Simulation summary

La₂Ru₂Al in Immm, neutral missing aluminum atom (v_Al), 35 atoms/cell
functional: PBEsol
density of states within about 0.4 eV of the Fermi level: 0.686 states/eV per atom

Nb₁₄FePt in P4/mmm, neutral missing niobium atom (v_Nb) (site 2 of 5), 32-atom cell, μi = μi(pure element)
functional: PBEsol
defect formation energy: 2.86 eV

Cd₂Hg₂Te₃S in P1
functional: HSE06
density: 6.601 g/cm³
mean distance to the nearest neighbour: 2.678 Å
mean distance from S to its 4 nearest neighbours: 2.595 Å
mean distance from Te to its 4 nearest neighbours: 2.834 Å

Ca3RuO6 in R-3, neutral Cu interstitial, 40-atom cell
functional: AM05
net spin moment of the cell: 9 μB
largest spin moment on one atom: 1.550 μB

Ba₂ScSnO₆ in Fm-3m, neutral native tin interstitial (Snᵢ), 30-atom cell, μi = μi(pure element)
functional: r2SCAN+SOC
remark: doubtful: it includes the strain energy of another functional's geometry
defect formation energy: 0.94 eV

Y₄ZnGa₃ in Pmm2, neutral missing gallium atom (v_Ga) (site 1 of 3), 32 atoms/cell
functional: HSE06
density of states within about 0.4 eV of the Fermi level: 0.704 states/eV per atom

HfZr₂Se₂Te₄ in Cm
functional: rev-vdW-DF2
density of states within about 0.4 eV of the Fermi level: 0.296 states/eV per atom

CuIrS₂ in C2/m
functional: HSE06
theoretical band gap: 1.39 eV

Pb₃Sn₃SeTe₅ in P2/m, neutral missing lead atom (v_Pb) (next to 2 Se and 4 Te), 24-atom cell, μi = μi(pure element)
functional: HSE06
remark: doubtful: it includes the strain energy of another functional's geometry
defect formation energy: 1.44 eV

NbW2MoS8 in Pmm2, neutral W vacancy (site 1 of 2), 24-atom cell
functional: GFN1-xTB (tight binding)
density of states within about 0.4 eV of the Fermi level: 0.540 states/eV per atom

BaSr3V2O8 in Amm2
functional: r2SCAN
theoretical band gap: 0.00 eV

bismuth phosphate (BiPO₄) in Cmcm, (100) facet, 10.5 Å thick layer
functional: HSE06
theoretical band gap: 4.66 eV
measured: bulk BiPO4 (phase not stated): band gap 4.2 eV (approximate value)

Ba₂Au₂Sn in Immm
functional: PBEsol
elastic Debye temperature: 159.8 K

La3IrPt2 in C2/m, (100) surface, 13.7 Å film
functional: HSE06
theoretical band gap: 0.00 eV

Fe₄Co₃Pd(100) surface in I4/mmm, 3.8 Å thick layer
functional: PET-OMat-S (machine-learned potential)
surface energy: 2.06 J/m2

La₆ZrO₁₂ in R-3, neutral copper at an interstitial site (Cuᵢ), 38-atom cell, μi = μi(pure element)
functional: r2SCAN
defect formation energy: -2.77 eV

Cs3CdBr5 in I4/mcm, Al substituting for Cd, 1 in 4
functional: WC
substitution energy: 0.96 eV

lithium oxide (Li₂O) in Fm-3m
functional: HSE06
theoretical smallest direct gap: 7.193 eV

Fe₄ZnGa(010) surface in C2/m, 4.0 Å thick layer
functional: PBEsol
work function: 4.74 eV

Hf₃Fe₂In in P4/mmm, neutral missing indium atom (v_In), 24 atoms/cell
functional: PBEsol
density of states within about 0.4 eV of the Fermi level: 0.804 states/eV per atom

Sr₂Pt₄Zn₃Al in P-4m2
functional: revTPSS
energy of formation: -0.65 eV/atom

Ba8Te4PS15 in Cm
functional: HSE06
lattice constant a: 14.49 Å
lattice constant b: 13.38 Å
lattice constant c: 9.566 Å

Ba₂Zn₆Sn₃ in P31m
functional: PBEsol
density of states within about 0.4 eV of the Fermi level: 0.282 states/eV per atom

SrHfO3 in Cmcm, Ag substituting for Sr (4-fold site), 1 in 8
functional: DD-r2SCANH
theoretical widest gap near the Fermi level: 4.233 eV
theoretical gap between filled and empty levels: 2.441 eV
net spin moment of the cell: 1 μB
largest spin moment on one atom: 0.396 μB
measured: undoped SrHfO3 (cubic perovskite, Pm-3m): band gap 6.1 eV

monoclinic Cu₂SiS₃(010) surface in Cc, 11.0 Å thick layer
functional: MACE-MPA-0 (machine-learned potential)
surface energy: 0.42 J/m2

Cs₂Ag₂ZrS₃Se in P1, neutral oxygen at an interstitial site (Oᵢ), 36-atom cell, μi = μi(pure element)
functional: r2SCAN
defect formation energy: -1.01 eV

wolframite-type scandium niobate, lithium dopant on a niobium site (Li_Nb), substitution level 1/4
functional: r2SCAN
net spin moment of the cell: 4 μB
largest spin moment on one atom: 0.725 μB

WIr in P4/mmm
functional: HSE06
theoretical band gap: 0.00 eV

CaPdSn in P31m
functional: SOGGA
density of states within about 0.4 eV of the Fermi level: 0.495 states/eV per atom

Mg6CdZnO8 in Cmmm, Cu substituting for Mg (site 2 of 2), 1 in 12
functional: M06-SX
remark: doubtful
theoretical widest gap near the Fermi level: 3.758 eV

ZrTi₃Se₈, tin dopant on a titanium site (Sn_Ti) in a sheet, substitution level 1/9
functional: r2SCAN
work function: 5.59 eV

U2Co2Sn in P4/mbm, (100) surface, 3.6 Å film
functional: optPBE-vdW
net moment: 0.92 μB/atom